* RbCuScSe3 (P21/m, #11): r²SCAN+rVV10 PDOS(E_F) of copper 3d orbitals per eV per atom of Cu 0.67, PDOS(E_F) of scandium 3d orbitals per eV per atom of Sc 0.14, PDOS(E_F) of selenium 4p orbitals per eV per atom of Se 0.58
* caesium trivanadate (CsV3O8) (P21/m, #11): r²SCAN band-gap shift per unit pressure 19.2 meV/GPa, calculated volumetric deformation potential of the energy gap -0.56 eV, incompressibility K 29.1 GPa
* Ca3Ni2Sn3 (Cmcm, #63): r²SCAN reflectivity at 450 nm 45 %, reflectivity at 550 nm 50 %, reflectivity at 633 nm 50 %, reflectivity at 650 nm 50 %
* Sc2MgGa (Fm-3m, #225): r²SCAN mean ε2 over 800–2500 nm (interband only, no Drude term) 26
* CaHf4N6 (Cmcm): HSE calculated minimum direct energy gap 1.54 eV, calculated energy gap including spin-orbit interaction 1.54 eV, calculated direct band gap with SOC 1.54 eV
* Pd2HfSn (Pmmn, #59): r²SCAN imaginary part of the interband dielectric function at 3 eV 14, imaginary part of the interband dielectric function at 5 eV 13
* Y3ZnAl3Ge2 (P-62m, #189): r²SCAN volume per atom 20 A^3/atom
* PtRhSnO6 (P42nm, #102): r²SCAN VB1–VB2 splitting in the spin channel of the VBM 0.00 eV